{"compound": "Si", "space_group": "Fd-3m", "system": "Ta on an interstitial site at the Shockley partial with a 30° angle between Burgers vector and dislocation line, Burgers vector 1/6⟨112⟩, line along ⟨110⟩, glide plane (111), core structure: glide set, with its core atoms paired along the line, one defect per 15.4 Å of line", "method": "HSE06 on r²SCAN geometries", "remark": "the same calculation in r2SCAN missed its lab check", "binding energy to the dislocation (positive if they attract, Fermi level at mid-gap, charge +1 at the core and 0 in the bulk) [eV]": 0.32, "binding energy to the dislocation (positive if they attract, charge +1) [eV]": 0.34, "binding energy to the dislocation (positive if they attract, charge 0) [eV]": 0.26, "binding energy to the dislocation (positive if they attract, charge -1) [eV]": 0.19}